Calculated properties

| crystal | case | theory | remark | result |
|---|---|---|---|---|
| short-circuited Pt(111)/Pca2_1-Hf0.5Zr0.5O2(001)/Pt(111) heterostructure | 8 cation planes thick, ordered alloy, fcc Pt strained to fit the film, abrupt single-domain model, polarization counted from cubic fluorite, polarized from bottom to top, with one O moved from the film's outermost layer into the electrode at the bottom interface, one per 53 Å², neutral cell | r2SCAN+rVV10 | not checked against measurements; the electrode is strained by up to 5.7%; an electrode reconstructed; an unfinished lab check has two electrodes in the wrong order | energy with that O displaced into the electrode, relative to leaving it in place 3.04 eV |
| hydroxylated α-cristobalite SiO2(101) (single silanols, 4.9 OH/nm²) | C atom (in C3H7ClSi; bonded to 2 H, C and Si) of the adsorbed product of the step O-Si(nPr)Cl2* + H → O-Si(nPr)Cl* + HCl (earlier: Si(nPr)Cl3 binds at O-H and loses Cl as HCl), coverage 0.61 per nm² | PBEsol ΔSCF on r2SCAN+rVV10 geometries | not checked against measurements; the product may have lower forms | core-level C 1s binding-energy shift (relative to C bonded to 2 H, C and Si in gaseous Si(nPr)Cl3) -0.67 eV |